First-principles data

## CuPt-ordered Ga2AsP (R3m)
PBEsol, with HSE06's band energies results
n-type Seebeck coefficient magnitude predicted by that model for 10¹⁸ carriers/cm³: 230 μV/K
HSE06 electron DOS effective mass: 0.17 m₀

## CuZn₂GaTe₄ (copper zinc gallium telluride) (I4̄2m)
PBEsol, with HSE06's band energies results
n-type Seebeck coefficient magnitude predicted by that model for 10¹⁸ carriers/cm³: 200 μV/K
HSE06 electron DOS effective mass: 0.12 m₀

## AlPSi (R3m)
PBEsol, with HSE06's band energies results
n-type Seebeck coefficient magnitude predicted by that model for 10¹⁸ carriers/cm³: 540 μV/K
HSE06 electron DOS effective mass: 1.72 m₀
weighted electron mobility μ(m*_DOS/m_e)^(3/2): 520 cm² V⁻¹ s⁻¹